Computed values

HfF$_{4}$(100) with a single HfF$_{4}$ unit added, reaction Hf* + 4 F* + 4 HI(g) → HfI4(g) + 4 HF(g) at the added Hf atom (originally bonded to 6 F), 1.52 nm² cell; HSE06-D3(BJ)//r2SCAN+rVV10 (remark: r2SCAN+rVV10 missed its lab check on which materials etch); energy of the overall reaction per atom removed: 2.51 eV